Simulation summary

| formula | space group | system | functional | hole mobility at 600 K (AMSET) [cm²/Vs] | hole mobility μ$_{h}$ at 600 K along the second-highest-mobility axis (AMSET) [cm²/Vs] | relative contribution of polar optical phonons to hole scattering in the pure crystal at 600 K [%] | hole POP scattering rate at 600 K (undoped crystal) [per ps] | hole drift mobility μ computed using AMSET at a carrier density of 10¹⁹ cm⁻³ and 600 K [cm²/Vs] | electrical conductivity σ computed with AMSET for 10¹⁹ cm⁻³ hole doping at 600 K [S/cm] |
|---|---|---|---|---|---|---|---|---|---|
| CdTe$_{2}$ | Pa-3, cubic | temperature: 600, bands: hse06, carriers: holes, doping: 19 | AMSET without the carriers' screening of phonons (r²SCAN's bands fitted to HSE06's, with spin-orbit coupling) | 36 | 36 | 95 | 114.7 | 33 | 53 |